compound, symmetry, case, functional, remark, result
La₅Os₂O₁₂, "C2/m, monoclinic", Os-189 Moessbauer spectrometry, DFT-r2SCAN, -, quadrupole coupling (Os) -27.81 mm/s; field gradient Vzz (Os) -39.0 ×10²¹ V/m²; field gradient's asymmetry (Os) 0.88
Rb₂BiF₆, "P2₁/c, monoclinic", -, r2SCAN shifted to the HSE06 gap, -, birefringence at long wavelengths 0.011; birefringence at 589 nm 0.043; onset of direct absorption at 1 per μm 1.59 eV
CaAg₂O₄, "I4₁/a, tetragonal", "Oᵢ defect, in equilibrium with the competing phases the host would decompose into", r2SCAN with HSE06 band edges, -, formation energy with Fermi level at valence band top (charge +1) 1.00 eV
AgHg₂AlSe₄, "I4̄2m, tetragonal", -, GW (G₀W₀@r2SCAN), -, calculated band gap 1.1 eV
BaSr₂Zn₂, "C2/m, monoclinic", -, DFT-r2SCAN, -, spin polarisation of current -7 %
Ba3Fe2RhO9, P63mc, -, r2SCAN with spin–orbit coupling, -, "orbital moments (spins along c, Rh) 0.031 μB; orbital moments (spins along a, Rh) 0.026 μB"
Tl₂MgPaSe₄, "P2/m, monoclinic", -, r2SCAN+rVV10, -, mean Bader charge (Tl) 0.56 e; mean Bader charge (Mg) 1.68 e; mean Bader charge (Pa) 2.08 e; mean Bader charge (Se) -1.22 e
PdAuZn4, C2/m, 197Au Mössbauer spectrum, DFT-r2SCAN, -, quadrupole splitting (Au) 0.52 mm/s; field gradient Vzz (Au) 4.38 ×10²¹ V/m²; field gradient's asymmetry (Au) 0.84
RbHg₂F₈, "P1̄, triclinic", -, DFT-r2SCAN, -, field gradient Vzz (Hg) 14.7 ×10²¹ V/m²; field gradient's asymmetry (Hg) 0.17
Ag₃SnP₇, "P2₁/m, monoclinic", -, r2SCAN with spin–orbit coupling, "The undoped crystal's own electrons and holes change the coefficient by 10 μV/K or more up to 10¹⁸ per cm³ at 600 K and up to 10¹⁹ at 900 K, and the second set's often at heavier doping and lower temperature too. Those values hang on the gap, and on giving electrons and holes the same relaxation time. r2SCAN usually makes a gap too narrow. HSE06 gives these bands a gap of 1.09 eV", undoped Seebeck coefficient with scattering by density of states (300 K) -601 μV/K
CuCoMnSe₃, "P2₁/m, monoclinic", -, r2SCAN with spin–orbit coupling, -, "orbital moments (spins along b, Mn) 0.026 μB; orbital moments (spins along [1 0 −0.05], Cu) 0.003 μB; orbital moments (spins along [1 0 −0.05], Co) 0.117 μB; orbital moments (spins along [1 0 −0.05], Mn) 0.019 μB"
LuBiO₃, "R3c, rhombohedral", positive charge carriers (holes), HSE06 with spin–orbit coupling, -, Seebeck coefficient at 600 K (doping 1e+18 per cm³) 828 μV/K; Seebeck coefficient at 600 K (doping 1e+19 per cm³) 629 μV/K; Seebeck coefficient at 600 K (doping 1e+20 per cm³) 431 μV/K; Seebeck coefficient at 600 K (doping 1e+21 per cm³) 235 μV/K